| crystal | space group | system | method | remark | result |
|---|---|---|---|---|---|
| ZnInGeAs$_3$ | Cm | +3% biaxial strain in the (001) plane | MACE-MPA-0 (machine-learned potential) | - | average volume per atom 26.4 Å^3/atom |
| V$_6$AlSn | R$\bar{3}$ | - | r2SCAN+D3(BJ)-ATM | - | density of states N(E) averaged over approximately E$_F$ ± 0.4 eV 1.302 states/eV per atom |
| LuScCu$_2$O$_2$Se$_2$ | P4mm | -1.5% uniaxial strain along [110] | mBJ | - | strong-absorption onset (α = 10 μm⁻¹) 2.425 eV; reflectivity at 589 nm 26.51 %; index of refraction at 589 nm 3.123; k (589 nm) 0.011; index of refraction at 193 nm 2.560; k (193 nm) 1.828 |
| Sc$_2$In$_4$Te$_3$S$_5$ | Pm | +2.25% shear strain between [100] and [010] | vdW-DF2 | - | density of states N(E) averaged over approximately E$_F$ ± 0.4 eV 0.325 states/eV per atom |
| Nb$_2$MnFeIr$_2$Al$_2$ | P$\bar{4}$m2 | - | GGA-PBEsol | - | heat of formation -0.55 eV/atom |
| Hg$_2$ZnSe$_2$Te | I$\bar{4}$m2 | - | Stillinger-Weber (force field) | - | modulus of rigidity (Hill average) 16.77 GPa; polycrystalline Young's modulus (Hill) 45.31 GPa; elastic tensor component C$_{11}$ 71.57 GPa; elastic tensor component C$_{12}$ 35.36 GPa; elastic tensor component C$_{13}$ 42.64 GPa; elastic tensor component C$_{33}$ 71.14 GPa |
| tantalum phosphide | I4$_1$md | -3% biaxial strain in the (100) plane | rMGGAC | - | reflectivity at 589 nm 47.05 %; index of refraction at 589 nm 4.055; k (589 nm) 2.253; index of refraction at 193 nm 2.524; k (193 nm) 2.331 |
| SrMgBi$_4$O$_8$ | Cm | - | r2SCAN+D3(BJ) | - | average volume per atom 16.8 Å^3/atom |
| TaZnTl2 | P4/mmm | - | BEEF-vdW | - | density of states N(E) averaged over approximately E$_F$ ± 0.2 eV 0.683 states/eV per atom; mean Fermi speed 4.633 10⁵ m/s |
| Bi$_2$AlS$_4$Cl | C2/m | - | vdW-DF3-opt1 | doubtful: it relaxed to a cell whose proportions differ from the given one's by over 8% | theoretical energy band gap 1.65 eV |
| Ta$_7$Mo | R$\bar{3}$m | - | PET-OMat-S (machine-learned potential) | - | elastic tensor component C$_{44}$ 40.26 GPa; polycrystalline Poisson's ratio ν (Hill average) 0.409; polycrystalline P-wave velocity 3.907 km s⁻¹; aggregate shear-wave velocity V$_S$ 1.536 km s⁻¹; elastic Debye temperature θ$_D$ 198.0 K |
| Cd$_3$In | Pm$\bar{3}$m | +2.4% biaxial strain in the (001) plane | GGA-PBEsol | - | wavenumber of the lowest-lying optical phonon at the Brillouin zone centre (negative if imaginary) 50.59 cm⁻¹ |
| Nb2Mo5 | C2/m | +3% biaxial strain in the (001) plane | GGA-PBEsol | - | density of states N(E) averaged over approximately E$_F$ ± 0.2 eV 0.531 states/eV per atom; total energy per atom referenced to zero strain 37.78 meV per atom; direction-averaged in-plane stress σ$_{ip}$ (positive for tension) 12.02 GPa |
| CoVAl | I4mm | - | HSE06 hybrid DFT | doubtful: it includes the strain energy of another functional's geometry | heat of formation -0.17 eV/atom |
| PtAg$_3$Cu$_4$ | Pmm2 | +0.75% biaxial strain in the (010) plane | r2SCAN meta-GGA | - | average volume per atom 14.3 Å^3/atom |
| ordered CdS$_{0.4}$Te$_{0.6}$ | R$\bar{3}$m | - | GGA-PBEsol | - | average volume per atom 24.0 Å^3/atom |